Calculated properties

rev-vdW-DF2 run on reaction Ir(hfac)* → Ir* + hfac* on Ir(111), hfac: hexafluoroacetylacetonate (remark: the barrier may be too low, as DFT didn't follow the whole path; DFT didn't follow the whole path) finished: r(Ir···O) of the scissile bond in the transition structure = 2.25 Å, transition-state imaginary-mode wavenumber with immobile slab atoms, sign dropped = 44 cm-1, Bader charge on the adsorbate in the transition state (net) = -0.56 e, ZPE difference between transition state and initial state = -0.05 eV